Calculated properties

formula & case & method & remark & result \\
\hline
the gas-phase reaction GaCl2(Me-amd) → GaCl(Me-amd) + Cl & Me-amd: N,N'-dimethylacetamidinato & a collision-limit estimate on r²SCAN-D4//PBE0-D3(BJ) & not checked against measurements & log10 of an upper bound on the high-pressure rate constant in s⁻¹ at 200 °C -30.8; log10 of an upper bound on the high-pressure rate constant in s⁻¹ at 300 °C -22.4; log10 of an upper bound on the high-pressure rate constant in s⁻¹ at 400 °C -16.6 \\
gas-phase reaction Ga(iPr-amd)3 + H2O → Ga(OH)(iPr-amd)2 + HiPr-amd & iPr-amd: N,N'-diisopropylacetamidinato & PBE0-D3(BJ) & - & modulus of the imaginary harmonic frequency of the transition structure 131 1/cm; length of the O-H bond being cleaved at the first-order saddle point 0.986 Å; length of the Ga-N bond being cleaved at the first-order saddle point 2.947 Å; N···H separation in the TS structure for the nascent bond 1.756 Å; Ga···O separation in the TS structure for the nascent bond 2.652 Å \\
reaction Cu(iPr-amd)* → Cu(CH3CH(CH2)NC(CH3)NCH(CH3)CH3)* + H* on Al-terminated θ-CuAl2(001) precovered with 21.9 Cu per nm² & 1.83 nm² cell, iPr-amd: N,N'-diisopropylacetamidinate & harmonic transition-state theory on r²SCAN+rVV10//rev-vdW-DF2 & the same calculation in rev-vdW-DF2 missed its lab check on clean surfaces' barriers; the surface itself rearranges; the layer rearranges into a lower form than its reference; counts from the reactant's rearranged layer; the top may be too high, as its layer is in a higher form than the reactant's; the layer is metastable; may be too fast, as any rise to the separated fragments isn't counted & log10 of the forward rate constant in s⁻¹ at 200 °C 2.3; log10 of the forward rate constant in s⁻¹ at 300 °C 4.1; log10 of the forward rate constant in s⁻¹ at 400 °C 5.3 \\
gas-phase dissociation AlCl3(py)⁻ → AlCl3⁻ + pyridine & py: pyridine & ωB97M-V//ωB97X-D3(BJ) & not checked against measurements & dissociation energy D_0 1.88 eV \\
a Si dangling bond (backed by three Si) near the interface of HfSiO4 on Si(001) & 0.6 Å into the Si from interface 1, the upper (001) face of Si against HfSiO4, total charge 0, reaction: Si• + H2 → Si-H + H & r²SCAN + harmonic transition-state theory & one path at one site in one model; the released atom ends up bonded, not free; only H's modes are counted; no tunnelling; the same calculation in HSE06 missed its lab check & ratio of forward rate constants for H and D, kf(H)/kf(D), at 125 °C 4.6; ratio of forward rate constants for H and D, kf(H)/kf(D), at 400 °C 2.8 \\
CCHCH2CCCH2CH2CO* + O* -> CCHCHCCCH2CH2CO* + OH* on Ru (0001) & - & r²SCAN+rVV10//rev-vdW-DF2 & the same calculation in rev-vdW-DF2 missed its lab check & barrier height from the separately adsorbed reactants 1.60 eV \\
aqueous conversion of [Al(C7H4O3)(H2O)4]⁺ (octahedral, singlet, ligand bound by 1 carboxyl O and 1 phenolic O) to [Al(C7H5O3)(OH)(H2O)3]⁺ (octahedral, singlet, ligand bound by 1 carboxyl O and 1 phenolic O, protonated at carboxyl O) & balanced by liquid water; ligand, in any protonation state: salicylate & ωB97M-V/SMD//B3LYP-D4 with no outer waters & not checked against measurements & ΔG⦵ at 25 °C 18.6 kJ/mol \\
the gas-phase dissociative ionization e⁻ + BiMe → Bi⁺ + CH3 + 2 e⁻ & - & PBE0-D3(BJ)//ωB97X-D3(BJ) & not checked against measurements; an atom's spin-orbit lowering may be too small & 0 K thermochemical threshold energy 9.16 eV \\
Al3Ta(110)-Al surface carrying an atomic H adlayer & 1.4 nm² surface supercell & r²SCAN+rVV10//rev-vdW-DF2 & not checked against measurements; the surface itself rearranges & adlayer formation energy per adsorbate at 15.1/nm², with gas-phase H2 as the reference state -0.15 eV; adlayer formation energy per adsorbate at 17.2/nm², with gas-phase H2 as the reference state -0.13 eV; adlayer formation energy per adsorbate at 23.7/nm², with gas-phase H2 as the reference state -0.03 eV \\
monoclinic (P21/c) Hf0.5Zr0.5O2 with Ti on 18.8% of the cation sites & stress-free, one quasi-random Hf13Zr13Ti6O64 cell & DFT (PBEsol) & not checked against measurements & pseudocubic lattice parameter, shortest axis 5.057 Å; pseudocubic lattice parameter bpc, with apc ≤ bpc ≤ cpc 5.137 Å; max(apc, bpc, cpc) 5.255 Å \\
neutral Sc atom interacting with a neutral Au atom in vacuum & lowest-energy state found, μ > 0 for Au(δ+) polarity & scalar-relativistic r²SCAN & - & dipole at 0.3 Å internuclear separation 0.00 D; dipole at 0.35 Å internuclear separation 2.27 D; dipole at 0.4 Å internuclear separation 0.26 D; dipole at 0.45 Å internuclear separation -2.94 D; dipole at 0.5 Å internuclear separation -1.79 D; dipole at 0.6 Å internuclear separation -4.36 D \\
gas-phase dissociative ionization e⁻ + SnH2(OMe) → SnH2 + OCH3⁺ (rearranged) + 2 e⁻ & - & PBE0-D3(BJ)//ωB97X-D3(BJ) & not checked against measurements & 0 K thermochemical threshold energy 9.46 eV \\